DFT results

formula	case	functional	remark	result
beta-silicon nitride	substitutional Rh on the Si site, net spin moment: 0 μB for charge -3, 1 μB for charge -4	HSE06	one charge is never the lowest (negative U); the spin is unsure; an unsure charge correction; such values missed their lab check	structural relaxation energy of the q = -3 state from the atomic positions of the q = -4 state 1.10 eV; Huang–Rhys factor on the q = -3 potential energy surface, starting from the q = -4 structure 29; effective phonon energy at charge -3, -3/-4 configuration coordinate 33 meV; structural relaxation energy of the q = -4 state from the atomic positions of the q = -3 state 0.93 eV; Huang–Rhys factor on the q = -4 potential energy surface, starting from the q = -3 structure 28; effective phonon energy at charge -4, -3/-4 configuration coordinate 27 meV
α-quartz silica	substitutional S on the O site, net spin moment: 1 μB for charge +1, 0 μB for charge 0	r2SCAN	such values missed their lab check	structural relaxation energy of the q = +1 state from the atomic positions of the q = 0 state 0.88 eV; Huang–Rhys factor on the q = +1 potential energy surface, starting from the q = 0 structure 16; effective phonon energy at charge +1, +1/0 configuration coordinate 40 meV; structural relaxation energy of the q = 0 state from the atomic positions of the q = +1 state 1.02 eV; Huang–Rhys factor on the q = 0 potential energy surface, starting from the q = +1 structure 18; effective phonon energy at charge 0, +1/0 configuration coordinate 45 meV
monoclinic hafnium oxide	F at an interstitial site adjacent to H at an interstitial site, spin-polarized, total moment 1 μB at charge state -1 and 0 μB at charge state -2, not the lowest-energy structure but a metastable one at charge state -2	HISS	one charge is never the lowest (negative U); a lower electronic state was found; the pair isn't bound at some charges; one charge would lose its carrier to a band; such values missed their lab check	structural relaxation energy of the q = -1 state from the atomic positions of the q = -2 state 0.87 eV; Huang–Rhys factor on the q = -1 potential energy surface, starting from the q = -2 structure 24; effective phonon energy at charge -1, -1/-2 configuration coordinate 28 meV; structural relaxation energy of the q = -2 state from the atomic positions of the q = -1 state 0.64 eV; Huang–Rhys factor on the q = -2 potential energy surface, starting from the q = -1 structure 17; effective phonon energy at charge -2, -1/-2 configuration coordinate 27 meV
silicon (Si)	Si vacancy, net spin moment: 1 μB for charge -1, 0 μB for charge -2	HSE06	the spin is unsure; such values missed their lab check	structural relaxation energy of the q = -1 state from the atomic positions of the q = -2 state 0.22 eV; structural relaxation energy of the q = -2 state from the atomic positions of the q = -1 state 0.38 eV